DFT results

tetragonal FHMn<sub>2</sub> (P-4m2) by PBE => net spin moment 1.88 Bohr magnetons per atom
GeSi2N4 (Imma), +1.2% uniaxial strain along [100] by GFN1-xTB (tight binding) => energy relative to the unstrained structure 1.587 meV atom⁻¹, uniaxial tensile stress (negative in compression) 4.449 GPa